Bi3PS3 (P21/m), neutral Bi-on-P antisite, 28-atom cell, from the pure elements; r2SCAN-L (remark: doubtful: it includes the strain energy of another functional's geometry); formation energy 0.83 eV